formula  system  method  distance from the Na atom to its nearest neighbour, Te (charge 0) [Å]  displacement of the Na atom from the lattice site (charge 0) [Å]
sphalerite-type cadmium(II) telluride  Na-on-Cd substitution (NaCd)  r²SCAN+rVV10  2.83  0.22